Calculated properties

Compound; Space group; Functional; Energy of formation [eV/atom]
Fe1 Rh1 Sb5 Se1; P1; r2SCAN+rVV10; -0.23
La1 Mg1 Zn2; Fm-3m; PBE; -0.33
Pt1 Ru1 Sb2 Zr2; I-42d; r2SCAN; -1.03
Cr2 Mo1 O8 W1; C2; r2SCAN; -2.11